Simulation summary

[r2SCAN+rVV10] the 180° domain wall on (21-30) in wurtzite SiC, an IDB* with a kink every 2½ cells, whose step moves those kinks, at +4% biaxial strain across the polar axis (remark: not checked against measurements): domain wall energy = 438.3 mJ/m², domain-wall migration barrier per unit area = 329.7 mJ/m², critical field for barrierless motion of the entire domain wall at 0 K = 33 MV/cm, change in polarization across the domain wall = 353.5 μC/cm2
[rev-vdW-DF2] EtCOOH adsorbed on bare W(110), coverage 0.88 per nm², intact: shortest C(adsorbate)-W(surface) bond length = 2.22 Å
[RPBE//rev-vdW-DF2] the reaction AlHF* → AlF* + H* on Ir(111) (remark: this method puts whole depositions too far uphill; a bond is so stretched that an adsorbate may be little more than its pieces): reaction energy for separately adsorbed reactants and products = 0.09 eV
[ωB97X-D3(BJ)] activated complex of the gas-phase reaction in which SiH4 silylates GaF3 to yield Ga(SiH3)F2 and HF, singlet path: imaginary frequency magnitude = 1203 1/cm, r_Ga–H (extra reactant–reactant bond) = 1.81 Å, Mayer bond order for the additional inter-reactant Ga-H bond = 0.17, Σq_Hirshfeld (atoms of reactant 1) = -0.17 e
[ωB97M-V/SMD//B3LYP-D4] second transition state in the aqueous cleavage of the Si-F bond of Si(OSiH3)(OH)2-F (a cluster model of fluorinated SiO2) by water (helped by HF), 3 further explicit waters, etchant at 1 mol/L, associative path; at this point: Si-F breaks and H transfer: Si(central)–F(leaving) Wiberg index = 0.23, partial charge on the central Si from IAO population analysis = 1.91 e, leaving-fluorine IAO charge = -0.62 e
[HSE06 ΔSCF on r2SCAN+rVV10 geometries] clean Y2O3(111) (bixbyite, space group Ia-3), surface Y atom (bonded to 6 O; 1.0 Å below the surface's top heavy atom; one of 4 alike) (remark: its lab check passed, but had no case like this; less sure for a transition metal in a compound): ΔE_B(Y 3d5/2) relative to the substrate line = -0.37 eV
[detailed balance with unit sticking on r2SCAN+rVV10//rev-vdW-DF2] cyclo[C(CH2CH3)CH2CH2CH2CH2CH] adsorbed on Ru(0001) (remark: the same calculation in rev-vdW-DF2 missed its lab check on binding energies): log10 of the desorption rate constant in s⁻¹ at 200 °C = -2.9, log10 of the desorption rate constant in s⁻¹ at 300 °C = 0.8, log10 of the desorption rate constant in s⁻¹ at 400 °C = 3.3
[scalar-relativistic r2SCAN] two-atom system of uncharged Ag and Ba in free space, lowest electronic state found: energy gap between the two lowest electronic configurations found at 1.5 Å = 0.52 eV, energy gap between the two lowest electronic configurations found at 1.6 Å = 0.40 eV, energy gap between the two lowest electronic configurations found at 1.8 Å = 0.16 eV, energy gap between the two lowest electronic configurations found at 2 Å = 0.06 eV, energy gap between the two lowest electronic configurations found at 2.2 Å = 0.26 eV, energy gap between the two lowest electronic configurations found at 2.4 Å = 0.42 eV